Simulation summary

Pb₂Sn₂HgS₅ (space group Cm) by PET-OMat-S (machine-learned potential) → formation energy -0.41 eV per atom
Cu₂ZrS₃ (space group Cc) by N12 (remark: doubtful: it includes the strain energy of another functional's geometry) → formation energy -0.72 eV per atom